formula & space group & system & functional & strain-induced change in total energy [meV atom⁻¹] & mean biaxial stress (tension positive) [GPa] \\
\hline
GeS$_{2}$ & I-42d & biaxially strained by -1.5% in the (001) plane & PBEsol & 0.689 & -0.190 \\